Crystal	Space group	System	Method	Largest spin moment on one atom [μB]
TlCrOsO₆(11-20) surface	P312	film 10.2 angstroms in thickness	GGA-PBEsol	1.678